With r2SCAN0, we obtain for HgZnBa4AsP3 (P1) (remark: doubtful: it includes the strain energy of another functional's geometry) an energy of mixing from Ba4Hg2AsP3 and Ba4Zn2AsP3 in the P1 structure of 8.962 meV/atom.